{"compound": "orthorhombic V3C", "space_group": "Cmcm", "method": "r2SCAN", "ΔHf [eV atom⁻¹]": -0.4}
{"compound": "rhombohedral Mg3MoO6", "space_group": "R3", "system": "neutral vacancy on the magnesium sublattice (V_{Mg}) (site 3 of 3), 70-atom simulation cell, with respect to the elemental phases", "method": "HSE06", "remark": "doubtful: it includes the strain energy of another functional's geometry", "E_f [eV]": 9.4}
{"compound": "Mg2RhAl3", "space_group": "P63/mmc", "method": "r2SCAN", "lattice parameter a [Å]": 5.246, "c lattice constant [Å]": 8.398, "mass density [g/cc]": 3.858, "mean distance to the closest neighbouring atom [Å]": 2.718, "minimum nearest-neighbour distance [Å]": 2.580}
{"compound": "monoclinic In3PSb2", "space_group": "Cm", "method": "MACE-MPA-0 (machine-learned potential)", "volume per atom [Å3/atom]": 33}
{"compound": "hexagonal YPt2Ga(11-20) slab", "space_group": "P6_3/mmc", "system": "thickness t = 10.8 Å", "method": "r2SCAN-L", "near-Fermi-level density of states (DOS, window half-width ≈ 0.2 eV) [states/eV per atom]": 0.463}
{"compound": "AuSnSb", "space_group": "F-43m", "system": "Bi substituting for Sb, 1 in 8", "method": "HSE06", "near-Fermi-level density of states (DOS, window half-width ≈ 0.4 eV) [states/eV per atom]": 0.317}
{"compound": "Cd8Mg2SeSTe8", "space_group": "P1", "method": "PBEsol", "ΔHf [eV atom⁻¹]": -0.5}
{"compound": "orthorhombic WCrB", "space_group": "Pnma", "method": "HSE06", "calculated energy gap [eV]": 0.0}
{"compound": "monoclinic Ir2Pt6GeSi7", "space_group": "Pm", "system": "neutral vacancy on the platinum sublattice (V_{Pt}) (site 3 of 6), 32-atom simulation cell, with respect to the elemental phases", "method": "PBEsol", "E_f [eV]": 1.7}
{"compound": "rhombohedral Fe3Co3Ni(11-20) slab", "space_group": "R3m", "system": "thickness t = 4.9 Å", "method": "r2SCAN", "near-Fermi-level density of states (DOS, window half-width ≈ 0.2 eV) [states/eV per atom]": 0.746, "DOS spin polarization near EF [%]": -59.14, "maximum local spin moment [Bohr magnetons]": 3.229}
{"compound": "monoclinic Si2C", "space_group": "P2/m", "system": "neutral native carbon interstitial (C_{i}), 24-site supercell, μ_Si at the Si-rich limit", "method": "PBEsol", "E_f [eV]": 1.5}
{"compound": "tetragonal Ga2Al3As3Sb2(100) slab", "space_group": "I-4m2", "system": "thickness t = 6.2 Å", "method": "r2SCAN", "EA [eV]": 4.9}
{"compound": "trigonal GaAlSeS", "space_group": "P-3m1", "method": "HSE06+D3", "lattice parameter a [Å]": 3.654, "c lattice constant [Å]": 16.19, "mass density [g/cc]": 3.686, "mean distance to the closest neighbouring atom [Å]": 2.383}
{"compound": "rhombohedral Ta7Cr6(10-11) slab", "space_group": "R-3m", "system": "thickness t = 8.4 Å", "method": "r2SCAN+rVV10", "WF [eV]": 4.2}
{"compound": "monoclinic ZrTi4NbN6", "space_group": "P2/m", "system": "neutral niobium on the titanium site (Nb_{Ti}) (site 1 of 2), 24-atom simulation cell, with respect to the elemental phases", "method": "r2SCAN", "E_f [eV]": 1.4}
{"compound": "CTGS (Ca3Ga3Si2TaO14)", "system": "chlorine substituting for oxygen (Cl_{O}) (next to 1 Ga and 1 Si), substituted fraction x = 1/28", "method": "r2SCAN", "lattice parameter a [Å]": 8.207, "c lattice constant [Å]": 5.056, "average distance from the impurity site to the 2 nearest atoms [Å]": 2.360, "lattice volume change on a per-atom basis [%]": 4.049}
{"compound": "rhombohedral B5P2AsSb2", "space_group": "R3m", "method": "BLYP+D3(BJ)", "electron effective mass [m0]": 0.32}
{"compound": "triclinic Ti2PdS6", "space_group": "P-1", "method": "rVV10", "remark": "doubtful", "electron effective mass [m0]": 0.49}
{"compound": "TaW2", "space_group": "I4/mmm", "system": "Ti substituting for W, 1 in 18", "method": "PET-OMat-S (machine-learned potential)", "substitutional energy [eV]": 0.2}
{"compound": "rhombohedral Cs2NaVF6", "space_group": "R-3m", "system": "neutral vacancy on the fluorine sublattice (v_{F}) (site 1 of 2), supercell of 40 atoms", "method": "LC-ωPBE", "calculated energy gap between occupied and unoccupied states [eV]": 5.412, "total spin magnetic moment of the cell [Bohr magnetons]": 9, "maximum local spin moment [Bohr magnetons]": 2.216}
{"compound": "orthorhombic CoTeMoO6", "space_group": "P2_12_12", "system": "2D slab, 2 monolayers", "method": "rVV10", "remark": "not the ground state", "electron effective mass [m0]": 4.96}
{"compound": "monoclinic KCl2(010) slab", "space_group": "C2/m", "system": "thickness t = 4.3 Å", "method": "HSE06", "mean distance to the closest neighbouring atom [Å]": 2.609, "extent of the slab's atomic coordinates along the surface normal [Å]": 2.461, "minimum nearest-neighbour distance [Å]": 2.019}
{"compound": "Tl2PtCl4Br2", "space_group": "I4/mmm", "method": "HLE16", "calculated direct gap Eg,dir [eV]": 1.635}
{"compound": "Ag4Cu", "system": "(0001)-cut slab, ~11 Å thick ({111} of the parent cubic lattice)", "method": "r2SCAN", "WF [eV]": 4.5}